Simulation summary

[HSE06] monoclinic K₂HTiF₇ (P2₁/m), point defect Bi_Ti, sublattice concentration 1/4: calculated widest gap near the Fermi level = 2.980 eV, calculated gap between filled and empty levels = 1.692 eV, net spin moment of the cell = 1 μB, largest spin moment on one atom = 0.187 μB
[HSE06+D3(BJ)] monoclinic Ta₂PdS₆ (C2/m), point defect W_Ta, sublattice concentration 1/6: density of states within about 0.4 eV of the Fermi level = 0.114 states/eV per atom